First-principles data

r2SCAN meta-GGA run on amorphous gallium-zinc oxide (5:1 Ga:Zn), O atom (bonded to 3 Ga; 2.62 Å from the defect) at interstitial H (charge -1; as H on metal; nearest metals Ga at 1.6 Å, Ga at 2.3 Å, Ga at 2.8 Å, Ga at 2.9 Å and Zn at 3.0 Å) (remark: such values missed their lab check; a learned potential made the glass; usually not the lowest form at this charge) finished: ¹⁷O NMR quadrupolar coupling parameter C_Q = 5.40 MHz, asymmetry parameter η of the electric field gradient tensor = 0.13
r2SCAN ΔSCF on r2SCAN+rVV10 geometries run on hydroxylated monoclinic HfO2(-111) surface (2.3 terminal OH/nm², 2.3 bridging OH/nm²), Cl atom (in Cl5W; bonded to W, and to Hf of the surface) of reacted WCl6 (split into Cl5W (on Hf and O) and Cl (on Hf)), coverage 0.76 per nm² (remark: its lab check passed, but had no case like this; other products may be lower) finished: Cl 2p3/2 BE (vs. E_vac of the adsorbate-free surface, one-point calibration to experiment) = 204.05 eV
LAK on r2SCAN geometries run on amorphous In-Ga oxide (In:Ga = 2:1), O atom (bonded to 2 In and 1 Ga; 3.13 Å from the defect) at an O vacancy (charge +2; the missing O was bonded to 3 Ga; nearest metals Ga at 2.2 Å, Ga at 2.5 Å, Ga at 2.6 Å, Ga at 2.8 Å and Ga at 3.1 Å) (remark: such values missed their lab check; a learned potential made the glass; the structure isn't a minimum in HSE06) finished: ¹⁷O NMR quadrupolar coupling parameter C_Q = 3.23 MHz
HSE06 on r2SCAN geometries run on amorphous In-Ga-Zn-O (In:Ga:Zn = 3:2:1), O atom (bonded to 2 In and 1 Ga at 1.84 to 2.15 Å), defect-free, quenched sample 4 (remark: such values missed their lab check; a learned potential made the glass) finished: ¹⁷O NMR quadrupolar coupling parameter C_Q = 5.51 MHz
transition-state theory on PBEsol with r2SCAN+rVV10's prefactor run on single Co adatom on Mo(110) with Mg in a quarter of its top layer (remark: not checked against measurements; functionals disagree on its spin; the added element's arrangement is assumed) finished: k_hop per path along the easiest direction (T = 25 °C) = 2.3e-10 s⁻¹, k_hop per path along the easiest direction (T = 100 °C) = 7.9e-06 s⁻¹, k_hop per path along the easiest direction (T = 250 °C) = 1.1 s⁻¹, k_hop per path along the easiest direction (T = 400 °C) = 820 s⁻¹
HSE06 ΔSCF run on bilayer of a-Al2O3 on top of a-In3GaZn2O8, Al atom (bonded to 5 O at 1.79 to 1.94 Å; 2.3 Å from the defect's centre; 5.5 Å into the amorphous Al2O3 from the other interface) at an O vacancy (charge 0; 4.2 Å into the amorphous Al2O3 from the interface) in a stack (remark: atoms' shifts narrowly missed their lab check; one small model of the interface; the frozen core made Al's shifts 12% off in test molecules) finished: defect-induced shift in the Al 2p binding energy of the same atom = -0.25 eV
r2SCAN ΔSCF run on zincblende aluminum arsenide, Si_Al–Si_Al complex, charge 0, atom: Si with 4 As at 2.34 to 2.41 Å, part of the defect (remark: such values missed their lab check; one k-point can split like atoms by about 0.3 eV; the frozen core may make Si's shifts 10 to 20% too large) finished: Si 2p initial-state CLS vs. Si_Al (q = +1) = -0.55 eV
PBEsol on r2SCAN+rVV10 geometries run on a shorted capacitor of polar (Pca21) Hf0.5Zr0.5O2 (001) between W(110) electrodes, 8 cation planes thick, ordered alloy, bcc W strained to fit the film, abrupt single-domain model, polarization counted from cubic fluorite, with 1/6 O added for each outermost cation at its top interface, at the top electrode (remark: the same calculation in r2SCAN+rVV10 missed its lab check; includes any change in the interface's bonding) finished: change in electron barrier height on polarisation reversal (pointing away from the electrode minus towards it) = -0.42 eV
B3LYP-D4/C-PCM run on third transition state in the aqueous cleavage of the Ti-O bond of TiF3-OSi(OH)3 (a cluster model of a silicate of Ti) by HF with H3O⁺, 3 further explicit waters, etchant at 1 mol/L, its parts already together, a path on which the metal first binds the new group; at this point: Ti-O breaks finished: Ti–O(leaving group) distance = 3.230 Å, abs(ν_imag) = 43 cm⁻¹
DFT (PBEsol) run on amorphous SiO2 slab bearing 4.1 OH per square nanometer of surface, band of the O-H stretch of weakly hydrogen-bonded OH bonded to Hf and Si (one mode per cell) at the reacting site after the step (O)2HfCl2* + H2O → (O)2HfCl(OH)* + HCl (earlier: HfCl4 binds at O-H and loses Cl as HCl, then the grafted group loses Cl as HCl to another O-H), 1.5 nm² cell (remark: such values missed their lab check in r2SCAN+rVV10; one small patch, and a learned potential made the glass; the product may have lower forms) finished: harm. freq. = 3453 cm⁻¹
DFT (PBEsol) run on polar o-HfO2 with 6.25% of the cations replaced by Sn, (111) film at 0% biaxial strain, one quasi-random Hf30Sn2O64 cell, uniform polarization reversal with the polar and spacer layers swapping roles (remark: not checked against measurements) finished: activation barrier for ferroelectric switching = 69.9 meV per formula unit, end-point energy difference of the switching path (final minus initial) at fixed dopant arrangement = 0.0 meV per formula unit, ferroelectric polarization Ps along c, half of the total reversal 2P_s = 52.9 μC/cm²
r2SCAN meta-GGA run on amorphous indium-gallium oxide (1:2 In:Ga), O atom (bonded to 2 In and 1 Ga; 3.01 Å from the defect) at an O vacancy holding one H (charge -1; as H on metal; the missing O was bonded to 1 In and 2 Ga; nearest metals Ga at 1.6 Å, In at 1.7 Å, Ga at 2.1 Å, Ga at 3.2 Å and Ga at 3.8 Å) (remark: not checked against measurements; a learned potential made the glass; metals trap two of the electrons, and in HSE06 such forms are almost never as stable as charge +1; without the cell's charged background, about 0.2 eV higher per unit of positive charge; with the core hole its sign may differ) finished: initial-state contribution to the O 1s binding energy shift from the average over O atoms in the defect-free film = -0.07 eV, O 1s BE shift (initial state only, same atom, defective minus pristine) = -0.38 eV
rev-vdW-DF2 run on β-Si3N4(0001) with NH2 and NH coverages of 6.0 and 6.0 nm⁻², band of the symmetric C-H stretch of CH3 bonded to C (one mode per cell) at the reacting site after the step N-Hf(NH2)(NEtMe)2* + NH3 → N-Hf(NH2)2(NEtMe)* + HNEtMe (earlier: Hf(NEtMe)4 binds at N-H and loses NEtMe as HNEtMe, then NH3 replaces the grafted group's NEtMe with NH2, releasing HNEtMe), 1.5 nm² cell (remark: such values missed their lab check in r2SCAN+rVV10; the product may have lower forms) finished: harm. freq. = 2933 cm⁻¹
HSE06 hybrid DFT run on Si(001)/SiO2/HfO2 stack, O atom (bonded to 3 Hf at 2.03 to 2.17 Å; 5.2 Å from the defect's centre; 1.1 Å into the amorphous HfO2 from the SiO2/HfO2 interface nearest the channel's upper face) at an O vacancy (charge 0; 0.1 Å into the amorphous SiO2 from the SiO2/HfO2 interface nearest the channel's upper face) in a stack (remark: one small model of the interface) finished: ground-state intrinsic atomic orbital (IAO) charge on the oxygen atom = -0.78 e
r2SCAN+rVV10 run on restructured clean m-ZrO2(001) after substituting 2 F for each of 8.4 O atoms per nm², reaction O(surface) + 2 HF(g) → 2 F(surface) + H2O(g), 1.07 nm² cell (remark: not checked against measurements; a rebuilt layer, which a real surface needn't reach) finished: mean differential reaction energy over the range from zero to this coverage = -2.13 eV, mean differential reaction energy over the coverage step from 5.6 per nm² to this coverage = -1.51 eV
RPBE-D3//r2SCAN+rVV10 run on SiH3(NMe2) adsorbed on bare tetragonal SrTiO3(001), SrO-ended, coverage 0.83 per nm², intact (remark: not checked against measurements; the real surface's reconstruction is left out) finished: adsorption energy, negative when adsorption is favourable = -1.95 eV
r2SCAN meta-GGA run on anion-doped polar o-ZrO2 with 3.12% of the anion sites occupied by N and 1.56% of the O sites vacant as charge compensation, clamped to the polar phase's (111) plane at 0% biaxial strain, in its own lowest orientation, Zr32O61N2 cell (remark: not checked against measurements) finished: pseudocubic short-axis length = 5.083 Å, length of the middle pseudocubic axis = 5.111 Å, max(apc, bpc, cpc) = 5.281 Å
rev-vdW-DF2 run on surface-hydroxylated α-Al2O3(0001) with bridge-bonded OH at an areal density of 15.3 nm⁻², band of the bend of OH bonded to two Al (the 4th highest in wavenumber of 4 such; one mode per cell) at the reacting site after the step O-H* + MoCl5 → O-MoCl4* + HCl, 1.4 nm² cell (remark: not checked against measurements; the product may have lower forms) finished: integrated IR absorption intensity per cell, polarised along the surface normal = 20 km/mol
r2SCAN meta-GGA run on interstitial H in amorphous In-Ga-Mg-O with an In:Ga:Mg atomic ratio of 1:1:1, mean over sites (remark: a learned potential made the glass; not checked against measurements; leaves out levels buried in the valence band, so may be too shallow; some of its traps are shallow in r2SCAN, and may ionise in a larger cell) finished: filled Kohn–Sham defect state relative to the conduction-band bottom, charge -1, hydroxyl neighbouring two trapped electrons = -0.74 eV
optB88-vdW run on MoS2 (space group P63/mmc), 2H polytype, in tension along [0001], other stresses relaxed (remark: not checked against measurements) finished: nominal tensile strain at the stress maximum = 12.5 %
r2SCAN with HSE06 band edges run on luzonite Ga0.75Al0.25As, Sn_As, an ordered alloy (remark: a charge may not be stable; this method missed its lab check) finished: highest thermodynamically stable charge state = 1 e
r2SCAN+rVV10 run on GaN(10-10) with one NH2 on each top Ga and one H on each top N, after adsorption of 4.1 HCl per nm², 0.99 nm² cell finished: mean Bader charge (added Cl held by hydrogen bonds alone) = -0.75 e
r2SCAN ΔSCF run on amorphous In-Ga-Zn-O (In:Ga:Zn = 1:4:1), Zn atom (with a share of the trapped electrons; neighbours O at 2.06, 2.16, 2.21, 2.22 and 2.41 Å; nearest metal Ga at 2.56 Å; 5.58 Å from the defect) at interstitial H (charge -1; as a hydroxyl; nearest metals Ga at 2.4 Å, Ga at 2.6 Å, Zn at 2.7 Å, Ga at 2.8 Å and In at 3.0 Å) (remark: not checked against measurements; a learned potential made the glass; it may ionize in a larger cell; metals trap two of the electrons, and in HSE06 such forms are almost never as stable as charge +1; without the cell's charged background, about 0.2 eV higher per unit of positive charge) finished: zinc 2p core-level binding energy minus its mean value in the film without defects = -0.28 eV
DFT (PBEsol) run on Co (space group P63/mmc), in uniaxial strain normal to (10-10), lateral lattice held (remark: past the first instability in PBEsol) finished: true stress in tension at 15% strain = 34.0 GPa, true stress in tension at 18% strain = 36.1 GPa, true stress in tension at 21% strain = 37.5 GPa, true stress in tension at 24% strain = 38.3 GPa, true stress in tension at 27% strain = 38.7 GPa, true stress in tension at 30% strain = 38.7 GPa